compound, space group, method, result
ScRhPdZn, F-43m, r2SCAN, spectral position of the reflectivity minimum 390 nm; reflectance R(λ_dip) 37 %
Mg5In2Sn, I4/mmm, r2SCAN, mean Bader effective charge Q_B of Mg 1.28 e; mean Bader effective charge Q_B of In -1.46 e; mean Bader effective charge Q_B of Sn -3.49 e
La2PdZn3, Fmmm, r2SCAN, mean Bader atomic volume of lanthanum 23.3 Å^3; mean Bader atomic volume of palladium 26.1 Å^3; mean Bader atomic volume of zinc 21.0 Å^3
Au2SbS2, C2/m, r2SCAN+rVV10, E_f -0.14 eV per atom